Calculated properties

Within ωB97M-V//ωB97X-D3(BJ), gaseous TeMe(NHtBu) (name: (tert-butylamido)(methyl)tellurium) is found to have a Te 5p character of the orbital vacated on vertical ionization of 92 % and a root-mean-square orbital radius r_rms of the electron removed by vertical ionization of 1.7 Å.
Within ωB97M-V//ωB97X-D3(BJ), gaseous TeMe(OtBu) (name: (tert-butoxo)(methyl)tellurium) is found to have a Te 5p character of the orbital vacated on vertical ionization of 88 %, an O 2p character of the orbital vacated on vertical ionization of 5 % and a root-mean-square orbital radius r_rms of the electron removed by vertical ionization of 1.7 Å.